Calculated properties

crystal; case; method; remark; result
silicon-doped cubic BN (space group F-43m), 3.12% N-site substitution, 2.7×10²¹ cm⁻³; without spin-orbit coupling, r2SCAN cell size and shape kept as before doping, periodically spaced neutral dopants, local point group 3m; DFT-r2SCAN; "not checked against measurements; another form is close in energy, and other methods may prefer it"; "calculated centroid of the second-lowest minority-spin impurity band in the band gap, measured from the valence band maximum 2.87 eV; calculated second-lowest minority-spin in-gap impurity band bottom relative to the VBM 2.60 eV; calculated top of the second-lowest minority-spin impurity band in the band gap, measured from the valence-band maximum 3.13 eV; band filling of the second-lowest minority-channel impurity band inside the gap 0.0 %; Si-projected weight of the second-lowest minority-spin IB in the gap 27 %; neighbor-atom character around Si of the second-lowest in-gap impurity band in the minority-spin channel 33 %"
diamond (space group Fd-3m) doped with 1.56 at.% substitutional indium on carbon sites (2.8×10²¹ atoms/cm³); neutral dopants arranged periodically, fixed undoped r2SCAN cell, without spin-orbit interaction; LAK on r²SCAN geometries; "not checked against measurements; the valence band edge is ill-defined"; "calculated centroid of the second-lowest minority-spin impurity band in the band gap, measured from the valence band maximum 1.12 eV; calculated second-lowest minority-spin in-gap impurity band bottom relative to the VBM 0.97 eV; calculated top of the second-lowest minority-spin impurity band in the band gap, measured from the valence-band maximum 1.40 eV; band filling of the second-lowest minority-channel impurity band inside the gap 52 %; In-projected weight of the second-lowest minority-spin IB in the gap 26 %; neighbor-atom character around In of the second-lowest in-gap impurity band in the minority-spin channel 36 %"
P63mc 4H-SiC with 0.781% substitution of Si by N (3.8×10²⁰ cm⁻³); neutral impurity under periodic boundary conditions, cubic-like (k) site surrounded by 4 C, site-symmetry group m (C_s), cell held at the undoped r2SCAN lattice, without spin-orbit coupling; TASK on r²SCAN geometries; "not checked against measurements; another form is close in energy, and other methods may prefer it"; "calculated centroid of the second-lowest minority-spin impurity band in the band gap, measured from the valence band maximum 2.21 eV; calculated second-lowest minority-spin in-gap impurity band bottom relative to the VBM 2.02 eV; calculated top of the second-lowest minority-spin impurity band in the band gap, measured from the valence-band maximum 2.31 eV; band filling of the second-lowest minority-channel impurity band inside the gap 0.0 %; N-projected weight of the second-lowest minority-spin IB in the gap 28 %; neighbor-atom character around N of the second-lowest in-gap impurity band in the minority-spin channel 32 %"